Compound  Symmetry  Case  Functional  Remark  Result  measured
orthorhombic LaLuO3  -  +1% uniaxial strain along [100]  PET-OMat-S (machine-learned potential)  -  volume 14.7 Å³ per atom  -
RaMg2SeS2  Immm  -  DFT (r2SCAN)  -  lowest optical phonon at the zone centre (negative if imaginary) 58.45 cm⁻¹; mean electronic relative permittivity 4.772; long-wavelength refractive index (mean over directions) 2.184  -
rhombohedral Bi  R-3m  +1.6% biaxial strain in the (11-20) plane, other dimensions held  DFT (PBEsol)  -  theoretical band gap 0.00 eV  unstrained Bi (R-3m): smallest direct gap = 0.01 eV (0 K, L-point gap of a semimetal, indirect band overlap)
Ba2CoAuN  P4/mmm  -  DFT (PBEsol)  -  lowest optical phonon at the zone centre (negative if imaginary) 33.98 cm⁻¹  -
Hg3ZnS4  R3m  -  PBEsol+D3(BJ)  doubtful: the gap is so narrow that the bands may be crossed or inverted  theoretical smallest direct gap 0.040 eV  -
Mg2NbAg3  P4/mmm  -  hybrid DFT (HSE06)  -  lowest optical phonon at the zone centre (negative if imaginary) 68.37 cm⁻¹  -
GdSnN  P4/nmm  at 1 GPa  MACE-MPA-0 (machine-learned potential)  -  volume 21.6 Å³ per atom  -
wurtzite GaP  P63mc  -0.75% biaxial strain in the (11-20) plane  GFN1-xTB (tight binding)  -  energy relative to the unstrained cell 1.133 meV/atom; mean in-plane stress, positive in tension -1.085 GPa  -
ordered Ba2Sn0.5Si0.5O4  Pm  -  hybrid DFT (HSE06)  -  formation energy -2.61 eV per atom  -
CuAlSiSe4  I-4  -  PET-OMat-S (machine-learned potential)  -  shear modulus (Hill average) 27.33 GPa; Young's modulus (Hill average) 67.11 GPa; elastic constant C11 63.65 GPa; elastic constant C12 27.98 GPa; elastic constant C13 29.96 GPa; elastic constant C33 67.06 GPa  -
YAlO2S  P4mm  -  HISS  -  elastic constant C33 199.2 GPa; elastic constant C44 55.24 GPa; Poisson's ratio (Hill average) 0.259; longitudinal speed of sound in a polycrystal 7.575 km/s; transverse speed of sound in a polycrystal 4.318 km/s; elastic Debye temperature 587.2 K  -
Cu3AsSe4  P-43m  -  PET-OMat-S (machine-learned potential)  -  shear modulus (Hill average) 16.69 GPa; Young's modulus (Hill average) 46.07 GPa; elastic constant C11 79.80 GPa; elastic constant C12 56.32 GPa; elastic constant C44 21.13 GPa; highest zone-centre vibration of the computed cell 201.7 cm⁻¹  Cu3AsSe4 (I-42m): shear modulus = 25.2 GPa (298 K, ultrasound), Young's modulus = 70 GPa (298 K)
MgScGa6  P4/mmm  -  r2SCAN+D3(BJ)  -  density of states within about 0.2 eV of the Fermi level 0.416 states/eV per atom  -
D03 Fe3Al  -  +2% biaxial strain in the (001) plane  DFT (r2SCAN)  -  density 6.731 g/cm³; mean distance to the nearest neighbour 2.500 Å; shortest distance from Fe to its first shell of neighbours 2.500 Å; longest distance from Fe to its first shell of neighbours 2.500 Å; strain normal to the (001) plane -4.875 %  unstrained Fe3Al (DO3, Fm-3m): density = 6720 kg/m³ (nominal Fe3Al, alloy listed with about 2.5 wt% Cr and 1 wt% Nb)
NaBaSrO6I  R3  -  DFT (r2SCAN)  -  lowest optical phonon at the zone centre (negative if imaginary) 79.76 cm⁻¹; mean electronic relative permittivity 2.849; long-wavelength refractive index (mean over directions) 1.688; birefringence (extraordinary less ordinary index) -0.052  -
AgNCO  Cmcm  +1% biaxial strain in the (100) plane  MACE-MPA-0+D3(BJ) (machine-learned potential)  doubtful: it relaxed to a cell whose proportions differ from the given one's by over 8%; without LO-TO splitting  highest zone-center phonon 2028 cm⁻¹  -
Au4H4SeS3  Cm  -2.4% biaxial strain in the (100) plane  ωB97X  -  theoretical band gap 6.20 eV  -
ordered Cs0.5K1.5AuAs  Pm  -  DFT (PBEsol)  -  volume 30.6 Å³ per atom  -
BeZn5Te6  P3m1  -  TASK  -  theoretical band gap 2.77 eV  -
Ba2LaTaO6  R-3  +1.2% biaxial strain in the (10-10) plane  MACE-MPA-0 (machine-learned potential)  -  volume 16.8 Å³ per atom  -
BiTe2  P-1  -  DFT (PBEsol)  -  volume 34.4 Å³ per atom  -
Ti2AgAu5  Cmmm  -  DFT (r2SCAN)  doubtful: the cell and its end members may not have kept one structure  energy of mixing from TiAu3 and TiAg3 in the I4/mmm structure -37.20 meV/atom  -
NaAcPb2Se3S  Immm  -  DFT (r2SCAN)  -  hole mass (harmonic mean over directions) 0.158 m_e; highest zone-centre vibration of the computed cell 187.8 cm⁻¹; energy of mixing from NaAcPb2S4 and NaAcPb2Se4 in the I4/mmm structure 1.796 meV/atom  -
NaAlSe2  C2/c  -  BLYP  -  formation energy -1.27 eV per atom  -